Computed values

- surface-hydroxylated (0001) α-Al2O3 (areal density of bridging OH = 15.3 nm⁻²), N atom (in a molecule with no bond to the surface; bonded to H, N and C; donating an H bond to O) of intact adsorbed benzotriazole, adsorbed at an areal density of 0.73/nm²: HSE06 ΔSCF on r2SCAN+rVV10 geometries (remark: not checked against measurements) core-level N 1s binding-energy shift (relative to N bonded to H, C and N in gaseous benzotriazole) -1.76 eV
- Al2O3 on GaN(0001), N atom (bonded to 4 Ga at 1.90 to 2.00 Å; 2.5 Å from the defect's centre; 1.6 Å into the GaN from the interface at the Ga face (0001) of GaN) at interstitial H (charge -1; 0.1 Å into the amorphous Al2O3 from the interface at the Ga face (0001) of GaN) in a stack: HSE06 ΔSCF (remark: atoms' shifts narrowly missed their lab check; one small model of the interface; the glass has partly ordered) ΔEB(N 1s) with respect to the mean EB inside the GaN without the defect -0.95 eV
- amorphous InGaZnO4 surface with OH at an areal density of 6.9 nm⁻², N atom (in C8H19N2OW; bonded to C and W) of the adsorbed product of the step O-W(NtBu)2(NMe2)* + H2O → O-W(NtBu)2(OH)* + HNMe2 (earlier: W(NtBu)2(NMe2)2 binds at O-H and loses NMe2 as HNMe2), adsorbed at an areal density of 0.86/nm²: PBEsol ΔSCF on r2SCAN+rVV10 geometries (remark: not checked against measurements; one small patch, and a learned potential made the glass; the surface is metastable, as it has a lower form; the product may have lower forms) core-level N 1s binding-energy shift (relative to N bonded to C and W in gaseous W(NtBu)2(NMe2)2) 0.21 eV
- hydroxylated wurtzite ZnO(0001), with 5.6 bridging OH per nm², N atom (in C5H13InNO; bonded to 3 C) of the adsorbed product of the step O-InMe(dmp)* + H2O → O-In(OH)(dmp)* + CH4 (earlier: InMe2(dmp) binds at O-H and loses Me as CH4; dmp = 3-dimethylaminopropyl), coverage 0.92 per nm²: r2SCAN ΔSCF on r2SCAN+rVV10 geometries (remark: not checked against measurements; the slab has an unscreened polarization field; the product may have lower forms) core-level N 1s binding-energy shift (relative to N bonded to 3 C and In in gaseous InMe2(dmp)) -2.33 eV, initial-state part of the N 1s shift (relative to N bonded to 3 C and In in gaseous InMe2(dmp)) -1.41 eV, final-state (screening) part of the N 1s shift (relative to N bonded to 3 C and In in gaseous InMe2(dmp)) -0.92 eV